Calculated properties

At the PBEsol level, Pb2TiSnO6 (space group P4/mmm) shows a conduction-band effective mass of 0.70 m_e.
According to PET-MAD-S 1.6 (machine-learned potential), Ru2W (space group No. 227) has a Hill shear modulus of 118.3 GPa, an E_VRH of 315.0 GPa, a C11 of 463.9 GPa, a C12 of 236.1 GPa and a C44 of 121.3 GPa.